Simulation summary

crystal & space group & theory & atomic volume [Å³/atom] \\
\hline
hafnium nitride Hf$_{2}$N & Pnnm & DFT-r2SCAN & 15.3 \\
intermetallic La$_{3}$Mg$_{7}$Tl$_{4}$ & Immm & DFT-r2SCAN & 26.8 \\
hafnium arsenide HfAs$_{2}$ & Pnma & rev-vdW-DF2 & 18.8 \\
tungsten iron silicide W$_{2}$Fe$_{3}$Si & P6$_{3}$/mmc & DFT-r2SCAN & 12.6 \\